Crystal, Symmetry, Method, Remark, Formation energy [eV per atom]
Ga5SbAs2Se3, Pmm2, PET-OMAD-S (machine-learned potential), -, -0.4
Ta2NbB4, P1, RPA@r2SCAN, -, -0.8
Zr3TiCo2Ge2, Pm, r2SCAN, -, -0.6
Cu2Ag2TiTe4, C2, PET-OMat-S (machine-learned potential), -, -0.3
H2V2O5, C2/m, GAM, doubtful: it includes the strain energy of another functional's geometry, -1.6
TeS, C2, r2SCAN+D3(BJ)-ATM+SOC, -, 0.0
ordered NiSe1.5S0.5, C2/m, MACE-MPA-0 (machine-learned potential), doubtful: it includes the strain energy of another functional's geometry, -0.2
Pt2SnBi, P-6m2, r2SCAN-L, doubtful: it includes the strain energy of another functional's geometry, -0.4
ordered Mg0.75Hg0.25Te0.25Se0.75, R3m, PBEsol+D3, -, -0.9
Ca2AgGa5, Cmcm, PBEsol, -, -0.4
Mg2ScCd, I4/mmm, r2SCAN, -, -0.2
LaAgPb, P63mc, LDA, doubtful: it includes the strain energy of another functional's geometry, -0.5
In2GaTeSe2, Cm, r2SCAN+D4, doubtful: it includes the strain energy of another functional's geometry, -0.6
La2Y2SnGeO, Cmcm, PBEsol, -, -1.5
NaAgGaBO4, I-4, MACE-MPA-0 (machine-learned potential), -, -1.8
PbTe2, Pa-3, HSE06, doubtful: it includes the strain energy of another functional's geometry, -0.3
In8Ga, I4/mmm, PBEsol, -, 0.0
Cu4InSn2Bi, Pmm2, MACE-MPA-0 (machine-learned potential), -, 0.0
Rb2CaZn2SeS3, Cm, SevenNet-0 (machine-learned potential), -, -1.2
Fe2PtAu, P4/mmm, r2SCAN, doubtful: it includes the strain energy of another functional's geometry, -0.1
Ag2Cu5, R-3m, LDA, doubtful: it includes the strain energy of another functional's geometry, 0.1
Hf3Cu, P4/mmm, PET-OMat-S (machine-learned potential), -, -0.1
ordered Mg0.25Cd0.75O, Cmmm, HSE06, doubtful: it includes the strain energy of another functional's geometry, -1.4
Ta3IrRu3Al, I4mm, TM, -, -0.5
NbFeP, Pnma, HSE06, doubtful: it includes the strain energy of another functional's geometry, -0.6
Y2Hf2N3, C2/m, LDA, doubtful: it includes the strain energy of another functional's geometry, -2.1
Nb5Ir4Pd, P4/mmm, LDA, doubtful: it includes the strain energy of another functional's geometry, -0.5
beryllium diphosphide, C2/c, HSE06, doubtful: it includes the strain energy of another functional's geometry, -0.4
Ag2Te2Se, C2/m, PBEsol, -, 0.0
YCuSe2, P3m1, PET-OMat-S (machine-learned potential), -, -1.2
TeP2O6F2, P-3, r2SCAN+rVV10, doubtful: it includes the strain energy of another functional's geometry, -2.1
Ti4Pd4Au3, I4/mmm, PET-OMat-S (machine-learned potential), -, -0.6